First-principles data

According to r2SCAN on r2SCAN+rVV10 geometries, a C atom (in C6H19N2Si, which has no bond to the surface; bonded to 3 H and Si; C-Si 1.87 Å) of reacted SiMe2(NMe2)2 (turned into C6H19N2Si (with H from the slab, with no bond to the surface)) on Ru(0001) with 1 ML of H in fcc sites (coverage 0.99 per nm²) (remark: other products may be lower; a charge-transfer final state, so the main line may lie higher) has a Bader charge of C (with the core hole, counting its charge) of -1.54 e and an adsorbate's gain of Bader electrons with the core hole (which overstates the charge transfer) of 0.78.

At the r2SCAN on r2SCAN+rVV10 geometries level, a C atom (in C8H25N4Sn; bonded to 3 H and N; one of 8 alike) of reacted Sn(NMe2)4 (turned into C8H25N4Sn (with H from the slab, on O)) on non-crystalline SiO2 carrying 4.1 OH per nm² of surface (coverage 0.69 per nm²) (remark: one small patch, and a learned potential made the glass; the surface is metastable, as it has a lower form; other products may be lower) shows a Bader charge of C (ground state) of 0.47 e, a Bader charge of C (with the core hole, counting its charge) of -0.72 e, an adsorbate's gain of Bader electrons with the core hole (which overstates the charge transfer) of 0.08 and a range of the initial-state C 1s shifts over the like atoms (highest less lowest) of 1.10 eV.

According to r2SCAN on r2SCAN+rVV10 geometries, a C atom (bonded to O and Co; one of 2 alike) of intact adsorbed CoCp(CO)2 on unpassivated silicon (100) in the p(2×2) tilted-dimer structure (coverage 0.85 per nm²) (remark: partly dissociated, with a bond stretched by over 18%) has a Bader charge of C (ground state) of 1.00 e.

At the r2SCAN on r2SCAN+rVV10 geometries level, a C atom (in CH3; bonded to 3 H, and to O of the surface) of reacted CH2 (turned into CH3 (with H from the slab, on O)) on non-crystalline Al2O3 carrying 7.2 OH per nm² of surface (coverage 0.90 per nm²) (remark: one small patch, and a learned potential made the glass; the surface is metastable, as it has a lower form; other products may be lower) shows a Bader charge of C (ground state) of 0.47 e, a Bader charge of C (with the core hole, counting its charge) of -0.58 e and an adsorbate's gain of Bader electrons with the core hole (which overstates the charge transfer) of 0.60.

According to r2SCAN on r2SCAN+rVV10 geometries, a C atom (bonded to H, 2 C and Ru; one of 4 alike) of intact adsorbed Ru(EtCp)2 on clean (110) surface of molybdenum (coverage 0.89 per nm²) (remark: partly dissociated, with a bond stretched by over 18%) has a Bader charge of C (ground state) of -0.12 e, a Bader charge of C (with the core hole, counting its charge) of -1.25 e, an adsorbate's gain of Bader electrons with the core hole (which overstates the charge transfer) of 0.88 and a range of the initial-state C 1s shifts over the like atoms (highest less lowest) of 0.15 eV.

At the r2SCAN on r2SCAN+rVV10 geometries level, a C atom (bonded to 3 H and Ga, and to Ti of the surface) of intact adsorbed GaMe3 on bare TiN (100) substrate (coverage 0.86 per nm²) shows a Bader charge of C (ground state) of -0.50 e.

At the r2SCAN on r2SCAN+rVV10 geometries level, a C atom (bonded to H and 2 C; one of 3 alike) of intact adsorbed pyridine on fluorinated monoclinic HfO2(-111) with a surface F density of 18.3 × 10¹⁴ cm⁻² (coverage 0.76 per nm²) (remark: the surface is metastable, as it has a lower form; a bond of the surface opens) shows a Bader charge of C (ground state) of 0.02 e, a Bader charge of C (with the core hole, counting its charge) of -1.23 e, an adsorbate's gain of Bader electrons with the core hole (which overstates the charge transfer) of 0.10 and a range of the initial-state C 1s shifts over the like atoms (highest less lowest) of 0.34 eV.

According to r2SCAN on r2SCAN+rVV10 geometries, a C atom (bonded to H, O and 2 C; one of 4 alike) of intact adsorbed Hf(OiPr)4 on β-Si3N4(0001) surface with 6.0 NH2 and 6.0 NH groups per nm² (coverage 0.67 per nm²) has a Bader charge of C (ground state) of 0.62 e, a Bader charge of C (with the core hole, counting its charge) of -0.53 e, an adsorbate's gain of Bader electrons with the core hole (which overstates the charge transfer) of 0.07 and a range of the initial-state C 1s shifts over the like atoms (highest less lowest) of 0.18 eV.

At the r2SCAN on r2SCAN+rVV10 geometries level, a C atom (bonded to 3 H and N; one of 2 alike) of intact adsorbed SiMe3(NMe2) on pristine NiSi(010) in the Pnma setting with b as the smallest lattice parameter (coverage 0.89 per nm²) (remark: the thin slab distorts; the surface is metastable, as it has a lower form) shows a Bader charge of C (ground state) of 0.25 e, a Bader charge of C (with the core hole, counting its charge) of -0.83 e, an adsorbate's gain of Bader electrons with the core hole (which overstates the charge transfer) of 0.39 and a range of the initial-state C 1s shifts over the like atoms (highest less lowest) of 0.10 eV.